DFT results

RPBE gives Ru(0001) with 1/4 ML of substitutional Ag in the topmost layer (remark: the added element's arrangement is assumed) a vacuum work function of 4.74 eV.

DFT-PBEsol gives Cu(110) under 1.5% of biaxial compression a vacuum work function of 4.43 eV.